First-principles data

Task: estimate the PBE result for B20 MnSi in P213 (+3% biaxial strain in the (111) plane).
Answer: magnetic moment per atom 0.5 Bohr magnetons per atom
In experiments on unstrained MnSi (B20, P213), the saturation moment per atom is 0.2 μB (spontaneous moment per Mn; helimagnetic in zero field).

Task: estimate the PBE result for CuAl in P-6m2.
Answer: calculated density 5.470 g/cm³, ⟨d<sub>NN</sub>⟩ 2.602 Å, lattice parameter a 2.785 Å, cell length c 4.092 Å and average distance from the Cu site to its 12 nearest neighbors 2.693 Å
Experimentally, CuAl (body-centered orthorhombic) has a density of 5.13 g/cm³.

Q: What does LDA give for a 2D form of Bi<sub>2</sub>AsSb<sub>3</sub>Se<sub>4</sub>Te<sub>5</sub> (+2.4% uniaxial strain along a shortest lattice vector)?
A: The strain energy per atom is 3.426 meV/atom and the uniaxial membrane stress (negative in compression) is 1.548 N/m.

Q: What does PBE give for ordered Ga<sub>0.5</sub>Al<sub>0.5</sub>Sb in P-4m2?
A: The atomic volume is 30 A^3/atom.